Computed values

- Sc2SbTe (P63/mmc), gap: HSE06: r²SCAN, with independent particles thickness for an optical density of 3 at 193 nm 53 nm, film's refractive index n at 193 nm 1.73, film's extinction coefficient k at 193 nm 2.01
- Ca3Rh2Bi3 (Cmcm), gap: HSE06: PBEsol, with independent particles thickness for an optical density of 3 at 193 nm 50 nm, film's refractive index n at 193 nm 1.42, film's extinction coefficient k at 193 nm 2.18
- Ga2GeTe (I-42d), gap: HSE06: r²SCAN+rVV10 with the gap of HSE06, with independent particles thickness for an optical density of 3 at 193 nm 42 nm, film's refractive index n at 193 nm 1.21, film's extinction coefficient k at 193 nm 2.63
- CaGdPd2As2 (Pmn21), gap: HSE06: r²SCAN, with independent particles thickness for an optical density of 3 at 193 nm 64 nm, film's refractive index n at 193 nm 1.77, film's extinction coefficient k at 193 nm 1.66